DFT (r2SCAN) run on O at the Σ5 (210)[001] symmetric tilt grain boundary in bcc W, most stable site, one solute atom per 0.90 nm² finished: smallest O-W spacing around the O solute = 2.04 angstrom, net atomic charge of the O solute (Bader) = -1.30 e, Voronoi volume V_V of solute O = 12.0 Å³
r²SCAN+rVV10 run on hydroxylated α-cristobalite SiO2(101) (single silanols, 4.9 OH/nm²), B atom (bonded to 3 Br, and to O of the surface) of intact adsorbed BBr3, coverage 0.61 per nm² finished: length of the shortest boron–bromine bond = 1.98 angstrom, maximum bond distance r_max(B–Br) = 2.02 angstrom, length of the B-O bond to the substrate = 1.55 angstrom, height relative to the topmost heavy atom of the surface before adsorption = 1.4 angstrom